Task: estimate the r2SCAN+SOC result for the (100) surface of Cs2NbCl4I2 [I4/mmm] (15.4 Å film).
Answer: DOS within ~0.2 eV of EF 1.034 states/eV per atom

Q: What does HSE03 give for the (010) surface of NbPd2 [Immm] (9.8 Å film)?
A: The DOS within ~0.2 eV of EF is 0.650 states/eV per atom.

Q: What does HSE06 give for a Sn3InPt2Sr2(010) slab [Cm, no. 8] (11.1 Å thick layer)?
A: The DOS within ~0.2 eV of EF is 0.364 states/eV per atom.

Q: What does mTASK give for the (10-10) surface plane of trinickel aluminide (Ni3Al) [P63/mmc, no. 194] (8.7 Å thick layer)?
A: The DOS within ~0.2 eV of EF is 0.660 states/eV per atom, the spin polarization near the Fermi level is -33.96 % and the maximum spin magnetic moment on a single atom is 0.735 μB.

Q: What does r2SCAN+SOC give for PdIr2Ti3 [P4/mmm, no. 123]?
A: The DOS within ~0.2 eV of EF is 1.059 states/eV per atom.

Task: estimate the HSE06 result for a CuIrRu(100) slab [P4/nmm, no. 129] (10.7 Å thick layer).
Answer: DOS within ~0.2 eV of EF 0.673 states/eV per atom

Task: estimate the r2SCAN result for a Ta2Ge(100) slab [Pnma, no. 62] (6.8 Å thick layer).
Answer: DOS within ~0.2 eV of EF 0.608 states/eV per atom

Task: estimate the PBEsol result for a (100) surface slab of Zn3Ru (thickness ≈ 7 Å).
Answer: DOS within ~0.2 eV of EF 0.629 states/eV per atom

Q: What does HSE12 give for the (101) surface of Sr4SnP [P4/mmm] (13.1 Å film)?
A: The DOS within ~0.2 eV of EF is 0.473 states/eV per atom.

Q: What does PBEsol give for a Ga2Cu3Y(10-10) slab [P63/mmc, no. 194] (3.5 Å thick layer)?
A: The DOS within ~0.2 eV of EF is 0.624 states/eV per atom.

Task: estimate the vdW-DF2 result for the (001) surface of LaNiGe2 [Pnma] (15.7 Å film).
Answer: DOS within ~0.2 eV of EF 0.567 states/eV per atom

Task: estimate the PBEsol result for NiPuC2 [Amm2, no. 38].
Answer: DOS within ~0.2 eV of EF 1.596 states/eV per atom, ⟨vF⟩ 0.900 10⁵ m/s, spin polarization near the Fermi level 80.83 % and maximum spin magnetic moment on a single atom 4.492 μB

Q: What does PBEsol give for a (10-10) surface slab of FeMn3Hf2 (slab thickness of about 12 Å, surface indexed in the ordered cell)?
A: The DOS within ~0.2 eV of EF is 1.156 states/eV per atom, the spin polarization near the Fermi level is 8.30 % and the maximum spin magnetic moment on a single atom is 3.050 μB.

Task: estimate the r2SCAN result for a (0001) surface slab of Rh2Sc3 (thickness ~11 Å, Lu replacing the outermost Sc atoms).
Answer: DOS within ~0.2 eV of EF 0.752 states/eV per atom

Task: estimate the optB88-vdW result for Rh2ScSi [I4/mmm, no. 139].
Answer: DOS within ~0.2 eV of EF 0.297 states/eV per atom and ⟨vF⟩ 6.253 10⁵ m/s

Q: What does r2SCAN give for a CoMoNb2(110) slab [P4/mmm, no. 123] (4.5 Å thick layer)?
A: The DOS within ~0.2 eV of EF is 0.841 states/eV per atom, the spin polarization near the Fermi level is -15.95 % and the maximum spin magnetic moment on a single atom is 1.106 μB.